Simulation summary

Compound, Space group, Method, Optical reflectivity R at 450 nm [%], Optical reflectivity R at 550 nm [%], Optical reflectivity R at 633 nm [%], Optical reflectivity R at 650 nm [%]
BaSr2In6, P6/mmm, r2SCAN, 49, 40, 50, 51
NiInSb, F-43m, r2SCAN, 54, 65, 63, 60
BaIrSnGe₂, I4mm, r2SCAN, 47, 43, 54, 56
HfPtCuAl, F-43m, r2SCAN, 39, 41, 56, 58